DFT results

| formula | symmetry | theory | remark | conduction-band effective mass [m₀] |
|---|---|---|---|---|
| Cd4 S1 Se2 Te1 | Amm2 | MS0 | - | 0.09 |
| Lu2 S7 Zr2 | Fd$\bar{3}$m | DFT-r2SCAN | - | 0.36 |
| In1 Li1 Pt1 Zr1 | F$\bar{4}$3m | DFT-PBEsol | - | 1.42 |
| Cd1 Mg2 O8 Sn2 Zn1 | Imm2 | r2SCAN+D3(BJ)-ATM | - | 0.27 |
| O6 Pb1 Sc2 Zr1 | R3 | DFT-HSE06 | - | 1.12 |
| Ge4 O1 S7 | Cm | BEEF-vdW | - | 0.49 |
| Al5 In2 P7 | I$\bar{4}$m2 | DFT-r2SCAN | - | 0.38 |
| C2 Si1 Ti1 | Pmn2$_1$ | DFT-r2SCAN | - | 0.55 |
| Mg3SeTe2 | I-4m2 | DFT (LDA) | - | 0.19 |
| KLi2F3 | I4/mmm | DFT-r2SCAN | - | 0.62 |
| Al5 As4 P1 | Imm2 | HISS+SOC | doubtful | 0.31 |
| Ag1 Cs1 O2 | Pmmm | DFT-PBEsol | - | 0.79 |